Calculated properties

When a free-standing (010) film of 6 cation layers cut from antipolar orthorhombic (Pbca) Hf0.5Zr0.5O2 (indexed on a 10.0 × 5.2 × 5.1 Å cell, Hf and Zr in alternate planes, with 2 × (O replaced by 2 F) on each face per 51 Å² cell) is calculated with r2SCAN+rVV10 (remark: not checked against measurements), the tensile (+) or compressive (−) surface stress along the cell's 5.06 Å axis is -0.37 N/m, the surface stress perpendicular to the 5.06 Å cell edge (tensile positive) is -0.32 N/m and the shear surface stress along the 5.06 Å cell edge (absolute value) is 0.00 N/m.